Computed values

We ran DFT-r2SCAN on Ni₄Y₂AsP₃ (P4̄m2, #115) and found that its average Bader charge of Y is 1.77 e, its average Bader charge of Ni is -0.16 e, its average Bader charge of As is -0.39 e and its average Bader charge of P is -0.84 e.
When SnCaB (P6̄m2, #187) is calculated with DFT-r2SCAN, the bandwidth of hyperbolic dispersion is 0.07 eV and the absorptive part ε2 of the interband dielectric function averaged from 800 to 2500 nm is 4.2.